formula, space group, system, functional, E_vac − E_F [eV]
Nb3NiSi3, "C2/m, monoclinic", "(20-1) surface plane, spin polarization neglected", PBEsol, 4.6
LiNi3Ga4, "R-3m, rhombohedral", "(11-20) surface plane, spin polarization neglected", r2SCAN, 4.1
Mg6Cu2In, Immm, (111) surface, r2SCAN, 3.9
NbNiB2, "Pnma, orthorhombic", "(201) surface plane, spin polarization neglected", r2SCAN, 4.7
Nb10Ge7, "P-31m, trigonal", (20-21) surface plane, r2SCAN, 4.2
Hf2NbAl, "Cmcm, orthorhombic", (010) surface plane, r2SCAN, 4.6
Ca5Ni2Sb, "I4/mcm, tetragonal", "(001) surface plane, spin polarization neglected", PBEsol, 3.8
GdNi5, "P6/mmm, hexagonal", (11-20) surface plane, r2SCAN, 4.0
La5Ge3N, "Pnma, orthorhombic", (101) surface plane, r²SCAN+rVV10, 2.8
YCu4Si3, "P4/mmm, tetragonal", (101) surface plane, r2SCAN, 3.4
MnFe3Al2, "Cmmm, orthorhombic", (100) surface plane, r2SCAN, 4.2
CoGe2 (cobalt digermanide), "Cmce, orthorhombic", "(210) surface plane, spin polarization neglected", r2SCAN, 4.8
V6NiSi, Pm-3, (211) surface, r2SCAN, 4.1
VCo2B4, Immm, "(001) surface, no spin", r2SCAN, 5.1
Hf3N, "R-3c, rhombohedral", (0001) surface plane, r2SCAN, 4.5
Nb2Sn, "I4/mmm, tetragonal", (110) surface plane, r2SCAN, 4.4
Ti5VRh6, "P4/mmm, tetragonal", (101) surface plane, r2SCAN, 3.8
SrAl5, "P6/mmm, hexagonal", (21-31) surface plane, r²SCAN+rVV10, 3.7
Ca3Ni4Ge4, "Immm, orthorhombic", "(101) surface plane, spin polarization neglected", r2SCAN, 2.8
Bi2SbTe3, "P-3m1, trigonal", (0001) surface plane, rev-vdW-DF2, 4.8
CaZn2Al2, "I4/mmm, tetragonal", (213) surface plane, r²SCAN+rVV10, 3.7
AuCu3-type YIn3, Pm-3m, (221) surface, LDA, 4.1
LaAuBi2, "P4/nmm, tetragonal", (101) surface plane, r²SCAN+rVV10, 4.1
Er5Ge3C, "P63/mcm, hexagonal", (0001) surface plane, r2SCAN, 2.7
Zr5N2, "C2/c, monoclinic", (71-1) surface plane, r2SCAN, 3.2
HfP (hafnium monophosphide), "P-6m2, hexagonal", (11-20) surface plane, r²SCAN+rVV10, 4.1
SrLaAuSi3, Fmmm, (110) surface, r2SCAN, 3.2
UAl4 (uranium tetraaluminide), "Imma, orthorhombic", (101) surface plane, r2SCAN, 4.0
KTi2As2O, "P4/mmm, tetragonal", (001) surface plane, r2SCAN, 2.0
Ni3Al15Ge4, "Im-3m, cubic", "(411) surface plane, spin polarization neglected", r2SCAN, 4.2
Y2CdGe2, "P4/mbm, tetragonal", (100) surface plane, r2SCAN, 4.0
Zr3SnN, "Pm-3m, cubic", (111) surface plane, r2SCAN, 4.3